Simulation summary

We ran r²SCAN+rVV10 on a (100)-oriented freestanding β-Ga$_{2}$O$_{3}$ (C2/m) film 6 cation layers thick (indexed on a 12.2 × 3.0 × 5.8 Å cell, 2×1 cell, with 1 × (O added as a peroxide) on each face per 35 Å² cell) (remark: not checked against measurements) and found that its surface stress along the 6.08 Å cell edge (tensile positive) is -1.77 N/m, its surface stress component perpendicular to the 6.08 Å axis (positive in tension) is 0.44 N/m and its magnitude of the surface stress f$_{xy}$ (x along the 6.08 Å cell edge) is 0.72 N/m.